Computed values

| Crystal | Case | Functional | Remark | Result |
|---|---|---|---|---|
| InGaZnO4 (amorphous, quench rate = 3 K/ps) | O atom (bonded to 2 Ga and 1 Zn; 2.58 Å from the defect) at an O vacancy holding one H (charge -1; as H on metal; the missing O was bonded to 2 Ga and 1 Zn; nearest metals Ga at 1.6 Å, Zn at 1.7 Å, Ga at 2.1 Å, Ga at 3.1 Å and Zn at 3.5 Å) | HSE06 on r2SCAN geometries | such values missed their lab check; a learned potential made the glass; it may ionize in a larger cell; metals trap two of the electrons, and in HSE06 such forms are almost never as stable as charge +1 | ¹⁷O C_Q 4.76 MHz |
| non-crystalline In–Ga–Zn oxide with [In]:[Ga]:[Zn] = 1:1:2 | O atom (bonded to 2 In and 2 Zn; 3.00 Å from the defect) at an O vacancy (charge +2; the missing O was bonded to 2 In and 2 Zn; nearest metals Zn at 2.1 Å, In at 2.1 Å, In at 2.5 Å, Zn at 2.7 Å and Zn at 3.3 Å) | r²SCAN | such values missed their lab check; a learned potential made the glass | ¹⁷O C_Q -1.73 MHz; electric-field-gradient (EFG) asymmetry η 0.75 |
| amorphous ternary oxide containing gallium and zinc in a mole ratio of 5 to 1 | O atom (bonded to 2 Ga and 1 Zn; 2.37 Å from the defect) at an O vacancy holding one H (charge -1; as H on metal; the missing O was bonded to 3 Ga; nearest metals Ga at 1.3 Å, Ga at 2.0 Å, Ga at 2.4 Å, Ga at 3.0 Å and Ga at 3.5 Å) | r²SCAN | such values missed their lab check; a learned potential made the glass; metals trap two of the electrons, and in HSE06 such forms are almost never as stable as charge +1 | ¹⁷O C_Q 4.57 MHz; electric-field-gradient (EFG) asymmetry η 0.40 |
| non-crystalline In–Ga–Zn oxide with [In]:[Ga]:[Zn] = 5:1:3 | O atom (bonded to 2 In and 2 Zn at 1.99 to 2.26 Å), defect-free quenched configuration #3 | r2SCAN with semicore states | such values missed their lab check; a learned potential made the glass | ¹⁷O C_Q -3.04 MHz |